Calculated properties

## BaSi2O5 in C2/c, Al on Si's site, site 8f at 0.24 0.38 0.18, in the growth that favours it most
r²SCAN with HSE06 band edges results
formation energy with Fermi level in mid gap: 0.65 eV

## CuAl3P2Se2 in No. 115, missing Se atom, at the defect's most favorable μ limit
r²SCAN with HSE06 band edges results
formation energy with Fermi level in mid gap: 2.38 eV

## CrO3 in Ama2, interstitial Li, in equilibrium with the phases into which the crystal would decompose
r²SCAN+rVV10 with HSE06 band edges results
remark: further charges may be stable
formation energy with Fermi level in mid gap: 0.39 eV

## Be2GeSiP4 in No. 82, substitutional Sm impurity at the Ge site, at the defect's most favorable μ limit
r²SCAN with HSE06 band edges results
formation energy with Fermi level in mid gap: 3.37 eV

## gamma-MnP4, substitutional Se impurity at the P site, 4a site, fractional coordinates 0.2, 0.25, 0.44, growth limit where the defect forms most readily
r²SCAN with HSE06 band edges results
remark: further charges may be stable
formation energy with Fermi level in mid gap: 1.17 eV

## cubic Y2O3 in Ia-3, Al on Y's site, site 8a at 0 0 0, in the growth that favours it most
r²SCAN with HSE06 band edges results
remark: further charges may be stable
formation energy with Fermi level in mid gap: 2.01 eV

## yavapaiite-type BaGe(PO4)2 in C2/m, interstitial H, in the growth that favours it most
r²SCAN with HSE06 band edges results
formation energy with Fermi level in mid gap: 1.26 eV

## La2SnS5 in No. 55, substitutional Er impurity at the La site, at the defect's most favorable μ limit
r²SCAN with HSE06 band edges results
formation energy with Fermi level in mid gap: 0.44 eV

## Ba3(AsO4)2 in No. 166, substitutional Mo impurity at the As site, at the defect's most favorable μ limit
r²SCAN with HSE06 band edges results
formation energy with Fermi level in mid gap: -0.61 eV

## GaAl3As4 in No. 215, substitutional Si impurity at the Ga site, at the defect's most favorable μ limit
r²SCAN with HSE06 band edges results
formation energy with Fermi level in mid gap: 0.32 eV

## K2LiAlP2 in No. 72, missing Al atom, at the defect's most favorable μ limit
r²SCAN with HSE06 band edges results
remark: further charges may be stable
formation energy with Fermi level in mid gap: 2.18 eV

## ZnCN2 in No. 122, substitutional Er impurity at the Zn site, host decomposition products as atomic reservoirs
r²SCAN with HSE06 band edges results
formation energy with Fermi level in mid gap: 1.38 eV